| formula | space group | method | theoretical smallest direct gap [eV] |
|---|---|---|---|
| hexagonal La2LuScO6 | P-6m2 | DFT (LDA) | 3.358 |